Task: estimate the GGA-PBEsol result for CdCoO3 (Pm-3m, #221) (remark: doubtful).
Answer: net spin moment 0.5 μ_B/atom